Computed values

Compound; Symmetry; System; Functional; Remark; ΔEf [eV]
Hf5Sb3; Fmmm, orthorhombic; neutral Vac_Sb defect (10-fold site), 32-atom simulation cell, Hf-rich chemical potentials; hybrid DFT (HSE06); doubtful: it includes the strain energy of another functional's geometry; 3.8